PBEsol predicts that ZrRuAl2 (F-43m) (remark: without LO-TO splitting) has a highest zone-center phonon of 342 cm-1.
PBEsol gives WRh2 (Immm) (using the WCo2 cell parameters) (remark: without LO-TO splitting) a highest zone-center phonon of 327 cm-1.